Q: What does DFT (r2SCAN) give for MgBeZn<sub>2</sub>S<sub>4</sub> in I-42m, no. 121?
A: The median optical transition energy is 7.231 eV.

Q: What does DFT (PBEsol) give for Ba<sub>3</sub>RhC<sub>3</sub>N<sub>3</sub> in P6<sub>3</sub>/m, no. 176 (+1.6% uniaxial strain along [11-20])?
A: The average volume per atom is 21.2 A^3/atom.

Task: estimate the DFT (r2SCAN) result for InAl<sub>5</sub>N<sub>6</sub> in P3m1, no. 156 (-3% biaxial strain in the (0001) plane, other dimensions held).
Answer: reciprocal of the direction-averaged inverse hole effective mass 0.810 mₑ and average in-plane stress (tensile positive) -16.48 GPa

Q: What does r2SCANh give for Na<sub>2</sub>AuCoO<sub>4</sub> in Pm, no. 6?
A: The magnetic moment is 0.00 Bohr magnetons per atom.

Q: What does SevenNet-l3i5 (machine-learned potential) give for TiGaBr<sub>6</sub> in R-3, no. 148?
A: The bulk elastic modulus is 20 GPa.

Q: What does DFT (PBEsol) give for Cd4Hg4Se7Te in Pmm2?
A: The average volume per atom is 29.3 A^3/atom.

Task: estimate the vdW-DF-cx result for Zn<sub>3</sub>CdSn<sub>2</sub>O<sub>6</sub> in P4mm, no. 99.
Answer: density of electronic states g(E) within roughly 0.4 eV on either side of the Fermi level 0.054 states/eV per atom

Task: estimate the rev-vdW-DF2 result for SbS<sub>2</sub> in C2/m, no. 12.
Answer: average volume per atom 23.4 A^3/atom

Q: What does DFT (r2SCAN) give for PbSb2O6 in P-31m (at 7.5 GPa)?
A: The dilatation ΔV/V is -6.628 %.

Q: What does PET-OMat-S (machine-learned potential) give for Zn<sub>4</sub>NiCuGa<sub>2</sub> in P4/mmm, no. 123?
A: The enthalpy of formation is -0.03 eV/atom.

Q: What does hybrid DFT (HSE06) give for Sr2SnTe3 in P-3m1 (on the lattice of Ca2SnTe3)?
A: The theoretical minimum vertical band gap is 1.776 eV, the G<sub>VRH</sub> is 26.70 GPa, the E<sub>Hill</sub> is 68.88 GPa, the single-crystal elastic constant C11 is 87.77 GPa, the single-crystal elastic constant C12 is 28.25 GPa and the single-crystal elastic constant C13 is 45.96 GPa.

Q: What does DFT (PBEsol) give for Mo<sub>4</sub>IrRhCu<sub>2</sub> in P4/mmm, no. 123?
A: The lowest optical-branch frequency at the BZ center (negative for an imaginary mode) is 88.32 cm⁻¹.

Task: estimate the DFT (PBEsol) result for Si<sub>3</sub>Cr<sub>2</sub>C<sub>2</sub>N<sub>3</sub> in R3m, no. 160 (at 16 GPa).
Answer: average volume per atom 7.6 A^3/atom

Task: estimate the hybrid DFT (HSE06) result for InB<sub>3</sub>N<sub>2</sub>P<sub>2</sub> in Pmm2, no. 25 (+3% biaxial strain in the (010) plane, other dimensions held).
Answer: theoretical band gap 0.67 eV

Task: estimate the BEEF-vdW result for Co2CuAl3 in P4/mmm.
Answer: density of electronic states g(E) within roughly 0.2 eV on either side of the Fermi level 0.441 states/eV per atom

Task: estimate the r2SCAN+SOC result for HfZrAg<sub>8</sub> in C2/m, no. 12.
Answer: theoretical band gap 0.00 eV

Task: estimate the DFT (r2SCAN) result for FrAg3S2 in P-3m1.
Answer: Debye temperature from elastic constants 121.1 K

Task: estimate the r2SCAN+SOC result for Ti4PbSiN2 in P-6m2.
Answer: enthalpy of formation -1.14 eV/atom

Q: What does OFR2 give for WCd12 in Im-3?
A: The density of electronic states g(E) within roughly 0.4 eV on either side of the Fermi level is 0.409 states/eV per atom.

Task: estimate the HSE06+D3 result for HfS<sub>2</sub>Br<sub>2</sub> in C2/m, no. 12 (+1.5% biaxial strain in the (001) plane).
Answer: theoretical minimum vertical band gap 2.616 eV, strain energy 3.103 meV atom⁻¹ and average in-plane stress (tensile positive) 1.300 GPa

Q: What does DD-r2SCANH give for theta-Al<sub>2</sub>O<sub>3</sub>?
A: The theoretical band gap is 8.46 eV.
Measurements on it find a band gap of 7.4 eV (θ).

Task: estimate the DFT (PBEsol) result for In<sub>2</sub>Al<sub>5</sub>P<sub>3</sub>As<sub>4</sub> in R3m, no. 160.
Answer: CBM effective mass 0.33 mₑ

Q: What does DFT (r2SCAN) give for TiCo5 in F-43m (remark: doubtful)?
A: The bulk elastic modulus is 178 GPa.

Task: estimate the PBEsol+SOC result for ScIr2Co in P4/mmm.
Answer: theoretical band gap 0.00 eV